We ran r2SCAN+rVV10 on KAg<sub>5</sub>Te<sub>2</sub>Se in P4<sub>2</sub>/mnm and found that its density is 6.94 g/cm³, its cohesive energy is 3.06 eV/atom and its states at Fermi level is 0.024 per eV per atom.
When ZnCoB<sub>2</sub>O<sub>5</sub> in P-1 is calculated with r2SCAN+U, the density is 4.29 g/cm³.
When Mn2CoAl in F-43m is calculated with DFT (r2SCAN), the density is 6.54 g/cm³, the energy above competing phases is 29 meV/atom, the cohesive energy is 3.98 eV/atom and the states at Fermi level is 0.22 per eV per atom.
When Ga<sub>2</sub>MoSe<sub>6</sub> in P1 is calculated with r2SCAN+rVV10, the density is 5.36 g/cm³, the energy above competing phases is 52 meV/atom and the cohesive energy is 3.73 eV/atom.
When Ba<sub>2</sub>WPN<sub>5</sub> in R3m is calculated with DFT (r2SCAN), the density is 5.92 g/cm³, the energy above competing phases is 162 meV/atom and the cohesive energy is 5.23 eV/atom.
We ran DFT (r2SCAN) on K3Ga3As4 in Pnna (no spin) and found that its density is 3.73 g/cm³ and its cohesive energy is 2.80 eV/atom.
When NiAgZnBi<sub>2</sub> in P1 is calculated with r2SCAN+rVV10, the density is 9.46 g/cm³, the energy above competing phases is 52 meV/atom, the cohesive energy is 3.02 eV/atom and the states at Fermi level is 0.26 per eV per atom.
We ran DFT (r2SCAN) on Ba<sub>3</sub>Ni<sub>3</sub>As<sub>4</sub> in Fmmm and found that its density is 5.99 g/cm³, its energy above competing phases is 26 meV/atom, its cohesive energy is 4.04 eV/atom and its states at Fermi level is 0.47 per eV per atom.
When Ge<sub>2</sub>WO<sub>7</sub> in C222<sub>1</sub> is calculated with r2SCAN+rVV10, the density is 7.36 g/cm³, the energy above competing phases is 90 meV/atom and the cohesive energy is 5.63 eV/atom.
We ran DFT (r2SCAN) on Sc4ZrN2 in C2/m and found that its density is 4.21 g/cm³, its energy above competing phases is 34 meV/atom, its cohesive energy is 5.71 eV/atom and its states at Fermi level is 0.48 per eV per atom.
We ran DFT (r2SCAN) on BaSnRuO5 in Pbam and found that its density is 6.14 g/cm³, its energy above competing phases is 147 meV/atom and its cohesive energy is 5.06 eV/atom.
We ran DFT (r2SCAN) on Al<sub>4</sub>O<sub>5</sub> in P2<sub>1</sub>/c and found that its density is 3.53 g/cm³, its energy above competing phases is 54 meV/atom, its cohesive energy is 6.18 eV/atom and its states at Fermi level is 0.02 per eV per atom.
We ran DFT (r2SCAN) on Be<sub>4</sub>SiC<sub>3</sub> in I-4m2 and found that its density is 2.73 g/cm³, its energy above competing phases is 131 meV/atom and its cohesive energy is 5.50 eV/atom.
When ScGaSiO<sub>5</sub> in Pnma is calculated with DFT (r2SCAN), the density is 3.77 g/cm³, the energy above competing phases is 48 meV/atom and the cohesive energy is 6.19 eV/atom.
When ScWGe2 in Immm is calculated with DFT (r2SCAN), the density is 8.98 g/cm³, the energy above competing phases is 54 meV/atom, the cohesive energy is 5.33 eV/atom and the states at Fermi level is 0.40 per eV per atom.
When CaHfGe<sub>2</sub> in Pmmn is calculated with DFT (r2SCAN), the density is 7.26 g/cm³, the energy above competing phases is 111 meV/atom, the cohesive energy is 4.67 eV/atom and the states at Fermi level is 0.44 per eV per atom.